Computed values

[r2SCAN + spin-orbit coupling] Cs3RbCd2Ge2 (Pm): SOC-induced valence-band spin splitting = 0.00 meV, valence-band linear Rashba/Dresselhaus spin-splitting coefficient = 0.07 eV Å, CB spin splitting = 0.00 meV, spin-splitting coefficient α_CB = 0.06 eV Å
[r2SCAN + spin-orbit coupling] AlBr3 (P21/c): SOC-induced valence-band spin splitting = 0.00 meV, valence-band linear Rashba/Dresselhaus spin-splitting coefficient = 0.00 eV Å, CB spin splitting = 0.00 meV, spin-splitting coefficient α_CB = 0.00 eV Å
[r2SCAN + spin-orbit coupling] Cs₄HgAs₂ (No. 166): SOC-induced valence-band spin splitting = 0.00 meV, valence-band linear Rashba/Dresselhaus spin-splitting coefficient = 0.00 eV Å, CB spin splitting = 0.00 meV, spin-splitting coefficient α_CB = 0.00 eV Å
[r2SCAN + spin-orbit coupling] CaHgI4 (P2/m): SOC-induced valence-band spin splitting = 0.00 meV, valence-band linear Rashba/Dresselhaus spin-splitting coefficient = 0.00 eV Å, CB spin splitting = 0.00 meV, spin-splitting coefficient α_CB = 0.00 eV Å
[r2SCAN + spin-orbit coupling] K₃NbO(HF₂)F₅ (No. 15): SOC-induced valence-band spin splitting = 0.00 meV, valence-band linear Rashba/Dresselhaus spin-splitting coefficient = 0.00 eV Å, CB spin splitting = 0.00 meV, spin-splitting coefficient α_CB = 0.00 eV Å
[r2SCAN + spin-orbit coupling] C₁₆H₁₅Br₃S₂ (No. 2): SOC-induced valence-band spin splitting = 0.00 meV, valence-band linear Rashba/Dresselhaus spin-splitting coefficient = 0.00 eV Å, CB spin splitting = 0.00 meV, spin-splitting coefficient α_CB = 0.00 eV Å
[r2SCAN + spin-orbit coupling] CsBaB3O6 (P321): SOC-induced valence-band spin splitting = 0.00 meV, CB spin splitting = 0.00 meV
[r2SCAN + spin-orbit coupling] KAuBr₂ (No. 166): SOC-induced valence-band spin splitting = 0.00 meV, valence-band linear Rashba/Dresselhaus spin-splitting coefficient = 0.00 eV Å, CB spin splitting = 0.00 meV, spin-splitting coefficient α_CB = 0.00 eV Å
[r2SCAN + spin-orbit coupling] Bi2Cu2ZrO4Se2 (I4/mmm): SOC-induced valence-band spin splitting = 0.00 meV, valence-band linear Rashba/Dresselhaus spin-splitting coefficient = 0.00 eV Å, CB spin splitting = 0.00 meV, spin-splitting coefficient α_CB = 0.00 eV Å
[r2SCAN + spin-orbit coupling] Fr₂KBiF₆ (No. 225): SOC-induced valence-band spin splitting = 0.00 meV, valence-band linear Rashba/Dresselhaus spin-splitting coefficient = 0.00 eV Å, CB spin splitting = 0.00 meV, spin-splitting coefficient α_CB = 0.00 eV Å
[r2SCAN + spin-orbit coupling] RbNaInF5 (C2/c): SOC-induced valence-band spin splitting = 0.00 meV, valence-band linear Rashba/Dresselhaus spin-splitting coefficient = 0.00 eV Å, CB spin splitting = 0.00 meV, spin-splitting coefficient α_CB = 0.00 eV Å
[r2SCAN + spin-orbit coupling] RbNaTiO₃ (No. 15): SOC-induced valence-band spin splitting = 0.00 meV, valence-band linear Rashba/Dresselhaus spin-splitting coefficient = 0.00 eV Å, CB spin splitting = 0.00 meV, spin-splitting coefficient α_CB = 0.00 eV Å
[r2SCAN + spin-orbit coupling] Na2(NH3)8P3H3 (P21/m): SOC-induced valence-band spin splitting = 0.00 meV, valence-band linear Rashba/Dresselhaus spin-splitting coefficient = 0.00 eV Å, CB spin splitting = 0.00 meV, spin-splitting coefficient α_CB = 0.00 eV Å
[r2SCAN + spin-orbit coupling] C10H10O3 (P-1): SOC-induced valence-band spin splitting = 0.00 meV, valence-band linear Rashba/Dresselhaus spin-splitting coefficient = 0.00 eV Å, CB spin splitting = 0.00 meV, spin-splitting coefficient α_CB = 0.00 eV Å
[r2SCAN + spin-orbit coupling] K2CoH5 (P4/mmm): SOC-induced valence-band spin splitting = 0.00 meV, valence-band linear Rashba/Dresselhaus spin-splitting coefficient = 0.00 eV Å, CB spin splitting = 0.00 meV, spin-splitting coefficient α_CB = 0.00 eV Å
[r2SCAN + spin-orbit coupling] BaBOF₃ (No. 14): SOC-induced valence-band spin splitting = 0.00 meV, valence-band linear Rashba/Dresselhaus spin-splitting coefficient = 0.00 eV Å, CB spin splitting = 0.00 meV, spin-splitting coefficient α_CB = 0.00 eV Å